Simulation summary

We ran PBE+D3(BJ) on AlB₃N₄ (Pmm2, No. 25) (remark: doubtful) and found that its directional harmonic mean hole mass ⟨1/mh*⟩⁻¹ is 1.125 m_e.

When Al₄SbAs₃ (P4̄3m, No. 215) is calculated with PBEsol+D3(BJ)+SOC, the directional harmonic mean hole mass ⟨1/mh*⟩⁻¹ is 0.178 m_e.

When InScLa₂O₆ (Fm3̄m, No. 225) is calculated with LAK (remark: doubtful), the directional harmonic mean hole mass ⟨1/mh*⟩⁻¹ is 0.854 m_e.

When Cu₂AuI₃ (P3m1, No. 156) (uniaxial strain ε = -1.2% along [112̄0]) is calculated with GGA-PBEsol, the directional harmonic mean hole mass ⟨1/mh*⟩⁻¹ is 0.313 m_e, the energy difference ΔE with respect to the unstrained lattice is 0.440 meV atom⁻¹ and the σ (uniaxial, tension positive) is -0.391 GPa.

We ran GGA-PBE on TiHfPb₂O₆ (P4/mmm, No. 123) and found that its directional harmonic mean hole mass ⟨1/mh*⟩⁻¹ is 0.434 m_e.

We ran GGA-PBEsol on BiCdS₂Cl (Pnma, No. 62) (-2% biaxial strain parallel to (100)) and found that its directional harmonic mean hole mass ⟨1/mh*⟩⁻¹ is 3.734 m_e, its energy difference ΔE with respect to the unstrained lattice is 4.068 meV atom⁻¹ and its ⟨σ∥⟩ (tension positive) is -1.355 GPa.

We ran GGA-PBEsol on Y2Sc2GaN5 (R3m) and found that its directional harmonic mean hole mass ⟨1/mh*⟩⁻¹ is 0.573 m_e.

When Zr3Si3N8 (C2) is calculated with revPBE (remark: doubtful), the directional harmonic mean hole mass ⟨1/mh*⟩⁻¹ is 1.468 m_e.

We ran GGA-PBE on Ga₃Sc₂BN₆ (Cm, No. 8) and found that its directional harmonic mean hole mass ⟨1/mh*⟩⁻¹ is 0.666 m_e.

When WBi₂O₆ (Aea2, No. 41) (uniaxial strain ε = -0.8% along [001]) is calculated with GGA-PBEsol, the directional harmonic mean hole mass ⟨1/mh*⟩⁻¹ is 5.036 m_e, the energy difference ΔE with respect to the unstrained lattice is 0.476 meV atom⁻¹ and the σ (uniaxial, tension positive) is -1.193 GPa.

We ran r2SCAN meta-GGA on AlScO₃ (R3̄c, No. 167) (at 15 GPa) and found that its directional harmonic mean hole mass ⟨1/mh*⟩⁻¹ is 0.931 m_e.

We ran GGA-PBE on Zr₂SrSnO₆ (Amm2, No. 38) (remark: doubtful) and found that its directional harmonic mean hole mass ⟨1/mh*⟩⁻¹ is 2.886 m_e.

When Ti₃Sr₂BaO₉ (P3̄m1, No. 164) is calculated with mBJ, the directional harmonic mean hole mass ⟨1/mh*⟩⁻¹ is 1.361 m_e.

When vacancy-ordered double perovskite SnRb₂Cl₆ (Fm3̄m, No. 225) (uniaxial strain ε = +3% along [110]) is calculated with WC (remark: doubtful), the directional harmonic mean hole mass ⟨1/mh*⟩⁻¹ is 1.488 m_e.

We ran GGA-PBE on TiSiO₄ (P6̄m2, No. 187) (remark: doubtful) and found that its directional harmonic mean hole mass ⟨1/mh*⟩⁻¹ is 1.707 m_e.

When Zn₄MgS₄Se (R3m, No. 160) (uniaxial strain ε = +0.75% along [11̄00]) is calculated with DFT-LDA, the directional harmonic mean hole mass ⟨1/mh*⟩⁻¹ is 0.395 m_e, the energy difference ΔE with respect to the unstrained lattice is 0.260 meV atom⁻¹ and the σ (uniaxial, tension positive) is 0.649 GPa.